First-principles data

* the gas-phase silylation SiH2Cl2 + SiHCl3 → SiH2ClSiCl3 + HCl: ωB97X-D3(BJ) internuclear separation of the reacting Si–Cl bond in the first reactant 2.04 angstrom, BO_Mayer(Si–Cl) of the reacting bond in reactant 1 1.18, Hirshfeld charge of Si in the first reactant 0.35 e, reacting H-Si bond distance in reactant 2 1.47 angstrom, Mayer bond order of the reacting H-Si bond in the second reactant 0.94
* RuO4 + SiH2Cl2 → RuO3(SiH2ClO)Cl addition transition state in the gas phase, singlet pathway: ωB97X-D3(BJ) bond-breaking Si···Cl distance 2.27 angstrom, Mayer bond index of the breaking Si···Cl bond 0.74, bond-forming Ru···Cl distance 2.78 angstrom, Mayer bond order of the forming Ru-Cl bond 0.42, bond-forming Si···O distance 1.89 angstrom, Mayer bond order of the forming Si-O bond 0.57
* oxidative addition reaction Ni(CO)3 + SiH2Cl2 → Ni(SiH2Cl)Cl(CO)3 in the gas phase: ωB97X-D3(BJ) (remark: a species has a lower, rearranged form; the path may end in a higher isomer of the product) separation in the product of the silicon and chlorine atoms whose bond was cleaved 4.47 angstrom, Mayer bond order (MBO) of the cleaved Si–Cl bond in the product 0.05, r_Ni–Si (new bond, product geometry) 2.24 angstrom, MBO of the newly formed Ni–Si bond in the product 0.82, r_Ni–Cl (new bond, product geometry) 2.23 angstrom, MBO of the newly formed Ni–Cl bond in the product 0.88
* the transition state of the gas-phase reaction HCl + cyclo[OSiH2OSiH2OSiH2OSiH2] → HOSiH2OSiH2OSiH2OSiH2Cl, singlet path; second reactant: a molecular model of a siloxane ring of four Si; surface modeled: silica: ωB97X-D3(BJ) bond-forming Si···Cl distance 2.53 angstrom, Mayer bond order of the forming Si-Cl bond 0.54
* first-order saddle point on the gas-phase ligand-exchange pathway from SiHCl3 + SiH(CH3)3 to SiH2Cl2 + SiCl(CH3)3, singlet pathway: ωB97X-D3(BJ) bond-forming Si···Cl distance 2.58 angstrom, Mayer bond order of the forming Si-Cl bond 0.41
* gas-phase oxidative addition RhCp(CO) + SiH2Cl2 → Rh(SiH2Cl)CpCl(CO): ωB97X-D3(BJ) separation in the product of the silicon and chlorine atoms whose bond was cleaved 2.77 angstrom, Mayer bond order (MBO) of the cleaved Si–Cl bond in the product 0.17, r_Rh–Si (new bond, product geometry) 2.30 angstrom, MBO of the newly formed Rh–Si bond in the product 0.82, r_Rh–Cl (new bond, product geometry) 2.34 angstrom, MBO of the newly formed Rh–Cl bond in the product 0.83
* gaseous SiCl2(py), py: pyridine: PBE0-D3(BJ) central-atom-to-ligand Si-Cl distance 2.145 angstrom, central-atom-to-ligand Si-N distance 2.015 angstrom, IAO atomic charge at the Si centre 0.47 e, Bader partial charge on the Si centre 1.53 e
* transition state (TS) of the reaction SiCl(CH3)3(g) + Si(OH)(NH2)3(g) → Si(CH3)3(OSi(NH2)3)(g) + HCl(g), singlet path; second reactant: a molecular model of a silanol on nitride; surface modeled: silicon nitride: ωB97X-D3(BJ) bond-breaking Si···Cl distance 2.38 angstrom, Mayer bond index of the breaking Si···Cl bond 0.69, bond-breaking H···O distance 0.98 angstrom, Mayer bond index of the breaking H···O bond 0.86, bond-forming Si···O distance 2.03 angstrom, Mayer bond order of the forming Si-O bond 0.53
* first-order saddle point on the gas-phase ligand-exchange pathway from GeCl4 + SiH2I2 to GeCl3I + SiH2ClI, singlet pathway: ωB97X-D3(BJ) bond-forming Si···Cl distance 2.39 angstrom, Mayer bond order of the forming Si-Cl bond 0.62
* first-order saddle point on the gas-phase ligand-exchange pathway from MoO2Cl2 + SiH2Cl2 to MoH(O)2Cl + SiHCl3, singlet pathway: ωB97X-D3(BJ) bond-forming Si···Cl distance 2.33 angstrom, Mayer bond order of the forming Si-Cl bond 0.64
* transition state (TS) of the reaction SiCl3(CH2CH2CH3)(g) + SiF(OH)(OSiH3)2(g) → SiCl2(CH2CH2CH3)(OSiF(OSiH3)2)(g) + HCl(g), singlet path; second reactant: a molecular model of a silanol beside a fluoride; surface modeled: silica: ωB97X-D3(BJ) bond-breaking Si···Cl distance 2.53 angstrom, Mayer bond index of the breaking Si···Cl bond 0.56, bond-breaking H···O distance 1.07 angstrom, Mayer bond index of the breaking H···O bond 0.60, bond-forming Si···O distance 1.76 angstrom, Mayer bond order of the forming Si-O bond 0.86
* the gas-phase ligand exchange SiCl4 + SiH3N(CH3)2 → SiCl3N(CH3)2 + SiH3Cl: ωB97X-D3(BJ) internuclear separation of the reacting Si–Cl bond in the first reactant 2.02 angstrom, BO_Mayer(Si–Cl) of the reacting bond in reactant 1 1.25, Hirshfeld charge of Si in the first reactant 0.34 e, reacting Si-N bond distance in reactant 2 1.72 angstrom, Mayer bond order of the reacting Si-N bond in the second reactant 1.11, q_Hirshfeld(Si) in reactant 2 0.34 e